First-principles data

At the r²SCAN molecular dynamics level, the recoil ejection of Al from the surface of pristine AlN(10-10) (kick along the outward normal to the Al atom, which has 3 Al-N bonds to the surface and lies 0.21 Å below the highest atom, 0.93 nm² cell at 0 K, one trajectory after a recoil of 13.92 eV) shows a force pulling the Al back (at 54.19 fs) of 1.67 eV/Å, a force pulling the Al back (at 67.59 fs) of 1.21 eV/Å and a force pulling the Al back (at 83.06 fs) of 0.60 eV/Å.

At the optB88-vdW//rev-vdW-DF2 level, AlH<sub>2</sub>(N(CH<sub>3</sub>)<sub>2</sub>)* → AlH(N(CH<sub>3</sub>)<sub>2</sub>)* + H* on W(110) (remark: the same calculation in rev-vdW-DF2 missed its lab check) shows an activation barrier from the adsorbed reactant of 0.06 eV and an energy of the transition state relative to the gas-phase reactant of -3.24 eV.

At the r²SCAN with half a core hole level, an O atom (neighbours In at 2.06 Å (which has 5 O), In at 2.10 Å (5 O), In at 2.13 Å (5 O); 2.61 Å from the defect) at an O vacancy (charge 0; the missing O was bonded to 2 In and 2 Ga; nearest metals Ga at 1.5 Å, Ga at 1.7 Å, In at 2.3 Å, In at 2.4 Å and Ga at 3.4 Å) in a-InGaZnO (In:Ga:Zn = 4:1:1) (remark: such values missed their lab check; a learned potential made the glass; the structure isn't a minimum in HSE06) shows a shift of the onset of the O K-edge absorption (relative to the same atom without the defect) of -0.27 eV and a shift of the centroid of the O K-edge absorption (relative to the same atom without the defect) of -0.18 eV.

At the HSE06 ΔSCF on r²SCAN+rVV10 geometries level, a C atom (bonded to H and 2 C, and to Si of the surface; one of 2 alike) of intact adsorbed thiophene on bare (100)-oriented silicon surface with asymmetric dimers in a primitive (2×2) pattern (coverage 0.85 per nm²) (remark: not checked against measurements) shows a core-level C 1s binding-energy shift (relative to C bonded to H and 2 C in gaseous thiophene) of -1.24 eV.